{"formula": "BiSiS3", "sg": "R-3", "xc": "rev-vdW-DF2", "sliding energy barrier [meV/Å^2]": 1.21, "sliding energy barrier (higher value if there are two interlayer gaps) [meV/Å^2]": 1.21}
{"formula": "ZnAg2SiS4", "sg": "Pc", "xc": "DFT (r2SCAN)", "volumetric mass density [g/cm³]": 4.36, "ΔE vs. competing phases [meV atom⁻¹]": -15, "E_coh [eV atom⁻¹]": 3.58, "expt.": "density 4.366 g/cm³ (monoclinic, calculated from X-ray cell)"}
{"formula": "Ta9O25As", "sg": "I-4", "xc": "DFT (r2SCAN)", "volumetric mass density [g/cm³]": 7.41, "ΔE vs. competing phases [meV atom⁻¹]": -18, "E_coh [eV atom⁻¹]": 7.09}
{"formula": "VO[BO2F(OH)]", "sg": "P-1", "case": "(-111) surface", "xc": "r2SCAN+U+rVV10", "γ_surf [J m⁻²]": 0.21}
{"formula": "Mo2Sc", "sg": "Fd-3m", "xc": "DFT (r2SCAN)", "computed E_gap [eV]": 0.00}
{"formula": "RaTe", "sg": "Fm-3m", "xc": "hybrid DFT (HSE06)", "computed E_gap [eV]": 2.55}
{"formula": "Mg4TeSe3", "sg": "R-3m", "xc": "an optimally tuned hybrid (PBE-based)", "tuned fraction of short-range exact exchange [%]": 36.4, "quadratic spread of the Wannier function used to tune the functional [Å²]": 3.03}
{"formula": "Li6W2Te3Se4", "sg": "C2", "xc": "r2SCAN+rVV10", "V/N [Å^3/atom]": 20.9}
{"formula": "CuCrO4", "sg": "P-1", "xc": "r2SCAN+U+rVV10", "B_0 [GPa]": 61}
{"formula": "TiW2Au", "sg": "P4/nmm", "xc": "DFT (r2SCAN)", "V/N [Å^3/atom]": 16.1}
{"formula": "BiMgCs(10-11) surface", "sg": "P63/mmc", "xc": "r2SCAN+rVV10", "γ_surf [J m⁻²]": 0.40}
{"formula": "3R-NbS2", "sg": "R3m", "xc": "r2SCAN+D4", "modulus of rigidity (G) [GPa]": 29, "Young's modulus of elasticity [GPa]": 72}